Compound & Symmetry & Case & Functional & Remark & Result \\
\hline
rock-salt gallium mononitride & - & (111) in-plane biaxial strain of -1% & TM & - & total energy per atom referenced to zero strain 2.007 meV atom⁻¹; half-trace of the in-plane stress tensor (compression negative) -4.511 GPa \\
CaMg5As4 & P-3m1 & -1.5% biaxial strain in the (10-10) plane & LDA & - & total energy per atom referenced to zero strain 3.218 meV atom⁻¹; half-trace of the in-plane stress tensor (compression negative) -1.637 GPa \\
monoclinic ordered LiSn$_{0.5}$Ge$_{0.5}$Se$_{1.5}$S$_{0.5}$ & No. 8 & (100) in-plane biaxial strain of -0.8% & PBEsol & - & total energy per atom referenced to zero strain 0.669 meV atom⁻¹; half-trace of the in-plane stress tensor (compression negative) -0.582 GPa \\
monoclinic ordered CdSnAs$_{0.5}$Sb$_{1.5}$ & No. 5 & uniaxial [100] strain of +3%, laterally clamped & r2SCAN & - & total energy per atom referenced to zero strain 6.421 meV atom⁻¹; tension-positive uniaxial stress 2.023 GPa \\
Zn4S2SeTe & Pm & +1.6% uniaxial strain along [100] & Stillinger-Weber (force field) & - & total energy per atom referenced to zero strain 1.936 meV atom⁻¹; tension-positive uniaxial stress 1.721 GPa \\
tetragonal ordered MgSe$_{0.5}$Te$_{0.5}$ & No. 122 & (100) in-plane biaxial strain of -1.5% & PET-OMat-S (machine-learned potential) & - & total energy per atom referenced to zero strain 1.617 meV atom⁻¹; half-trace of the in-plane stress tensor (compression negative) -0.593 GPa \\
orthorhombic ordered BaS$_{0.2}$Se$_{0.8}$ & No. 71 & uniaxial [010] strain of +2.4%, laterally clamped & optPBE-vdW & - & total energy per atom referenced to zero strain 4.943 meV atom⁻¹; tension-positive uniaxial stress 1.790 GPa \\
tetragonal rubidium gold iodide Rb$_5$AuI$_4$ & No. 139 & (001) in-plane biaxial strain of +1% & AM05 & - & total energy per atom referenced to zero strain 0.618 meV atom⁻¹; half-trace of the in-plane stress tensor (compression negative) 0.208 GPa \\
tetragonal ordered Mg$_{0.5}$Cd$_{0.5}$Se & No. 115 & (001) in-plane biaxial strain of -1.2% & r2SCAN & - & total energy per atom referenced to zero strain 1.213 meV atom⁻¹; half-trace of the in-plane stress tensor (compression negative) -0.554 GPa \\
cubic CsRbNaAlH$_6$ & No. 216 & (001) in-plane biaxial strain of +0.5% & SCAN & - & total energy per atom referenced to zero strain -0.007 meV atom⁻¹; half-trace of the in-plane stress tensor (compression negative) 0.239 GPa \\
c-trizirconium tetranitride & No. 220 & +1% (110) biaxial strain, out-of-plane dimension fixed & r2SCAN & - & total energy per atom referenced to zero strain 2.946 meV atom⁻¹; half-trace of the in-plane stress tensor (compression negative) 4.042 GPa \\
tetragonal BeCu$_2$SiS$_4$ & No. 121 & +3% (100) biaxial strain, out-of-plane dimension fixed & r2SCAN+D4 & - & total energy per atom referenced to zero strain 18.37 meV atom⁻¹; half-trace of the in-plane stress tensor (compression negative) 5.594 GPa \\
rhombohedral Lu$_2$OSeF$_2$ & No. 166 & (11$\bar{2}$0) in-plane biaxial strain of -2% & SevenNet-l3i5 (machine-learned potential) & - & total energy per atom referenced to zero strain 6.609 meV atom⁻¹; half-trace of the in-plane stress tensor (compression negative) -3.702 GPa \\
ZrWCoSi2 & I-4m2 & -3% biaxial strain in the (110) plane & HSE06 & doubtful & total energy per atom referenced to zero strain 36.90 meV atom⁻¹; half-trace of the in-plane stress tensor (compression negative) -13.67 GPa \\
cinnabar (HgS) & P3221 & -4.5% biaxial strain in the (10-10) plane & MACE-MPA-0+D3(BJ) (machine-learned potential) & - & total energy per atom referenced to zero strain 18.15 meV atom⁻¹; half-trace of the in-plane stress tensor (compression negative) -2.896 GPa \\
tetragonal FePdCu$_2$ intermetallic & No. 99 & -2% axial strain in the [100] direction & MACE-MPA-0 (machine-learned potential) & - & total energy per atom referenced to zero strain 2.658 meV atom⁻¹; tension-positive uniaxial stress -3.386 GPa \\
NaLi2BiBr6 & R-3 & +1.5% biaxial strain in the (0001) plane & r2SCAN+SOC & - & total energy per atom referenced to zero strain 1.578 meV atom⁻¹; half-trace of the in-plane stress tensor (compression negative) 0.561 GPa \\
Al4AsSb3 & P-4m2 & -2% uniaxial strain along [100] & TPSS & - & total energy per atom referenced to zero strain 3.077 meV atom⁻¹; tension-positive uniaxial stress -1.751 GPa \\
orthorhombic Au$_3$Ag$_4$ intermetallic & No. 71 & +2.4% axial strain in the [010] direction & MACE-MPA-0 (machine-learned potential) & - & total energy per atom referenced to zero strain 1.538 meV atom⁻¹; tension-positive uniaxial stress 1.179 GPa \\
chalcopyrite cadmium silicon diarsenide & - & +4.5% [110]/[001] shear strain & PBEsol+D3 & - & total energy per atom referenced to zero strain 6.705 meV atom⁻¹; shear stress σ$_s$ 2.061 GPa \\
beta-cristobalite silicon(IV) oxide & No. 122 & (001) in-plane biaxial strain of -0.8% & LDA & - & total energy per atom referenced to zero strain 0.253 meV atom⁻¹; half-trace of the in-plane stress tensor (compression negative) -0.291 GPa \\
trigonal Ga$_4$In$_2$PSb$_5$ & No. 156 & (11$\bar{2}$0) in-plane biaxial strain of +1.2% & r2SCAN & - & total energy per atom referenced to zero strain 2.665 meV atom⁻¹; half-trace of the in-plane stress tensor (compression negative) 1.240 GPa \\
B3 magnesium selenide & - & +1.6% (001) biaxial strain, out-of-plane dimension fixed & r2SCAN & - & total energy per atom referenced to zero strain 4.283 meV atom⁻¹; half-trace of the in-plane stress tensor (compression negative) 1.620 GPa \\
SnGe4Se4Te & R3m & +1.5% biaxial strain in the (0001) plane & r2SCAN & - & total energy per atom referenced to zero strain 2.809 meV atom⁻¹; half-trace of the in-plane stress tensor (compression negative) 1.181 GPa \\